When a neutral He interstitial in LaY5As6 (C2/m) (36-atom cell, from the pure elements) is calculated with r²SCAN+SOC (remark: doubtful: it includes the strain energy of another functional's geometry), the defect formation energy is 1.65 eV.

We ran DFT-PBEsol on orthorhombic YZn2Ge2(001) surface (Cmcm) (7.9 Å film) and found that its avg. NN distance r_NN is 2.621 angstrom, its slab thickness d between the centres of the outermost atoms is 6.248 angstrom and its minimum atomic pair distance r_min is 2.463 angstrom.

We ran r²SCAN+SOC on rhombohedral La6IrCoPt2 (R3) and found that its DOS within ~0.4 eV of E_F is 0.770 states/eV per atom.

We ran MACE-MPA-0 (machine-learned potential) on hexagonal CuCoAl (P-62m) and found that its formation enthalpy is -0.12 eV atom⁻¹.

We ran DFT-r2SCAN on Ag substituting for Cu in SrAu2Cu (R-3m) (1 in 8) and found that its cell length a is 4.483 angstrom, its lattice constant c is 15.79 angstrom, its doped-site bond distance d_avg, averaged over the 6 nearest neighbours is 2.749 angstrom and its relative change in mean atomic volume is 1.003 %.

When Zn substituting for Nb in Nb3Au (Pm-3n) (1 in 24) is calculated with DFT-HSE06, the DOS within ~0.4 eV of E_F is 0.882 states/eV per atom.

When ScZrSnC (P63mc) is calculated with DFT-HSE06, the calculated E_g is 0.00 eV.

We ran DFT-PBEsol on Cu substituting for Ir (site 2 of 4) in monoclinic BaIrO3 (C2/m) (1 in 6) and found that its DOS within ~0.4 eV of E_F is 0.572 states/eV per atom, its near-E_F spin polarization is -1.44 %, its total magnetization of the cell is 0.977 Bohr magnetons and its largest on-site spin moment is 0.350 Bohr magnetons.

When tetragonal Hf4ZrCo5(110) surface (P4/mmm) (4.4 Å film) is calculated with DFT-r2SCAN (remark: doubtful), the surface formation energy is 2.06 J m-2.

When tetragonal ScPtCu (I4mm) is calculated with SevenNet-l3i5 (machine-learned potential) (remark: without LO-TO splitting), the highest Γ-point phonon frequency is 212 cm^-1.

When an Au_Pd^0 center (site 2 of 5) in tetragonal NbPd14Au (P4/mmm) (32-atom cell) is calculated with r²SCAN+SOC, the DOS within ~0.4 eV of E_F is 0.981 states/eV per atom.

We ran DFT-PBEsol on a Ba_Sr center in rhombohedral Sr2Pt3Sn (R-3m) (1 in 8) and found that its ΔE_sub is 0.32 eV.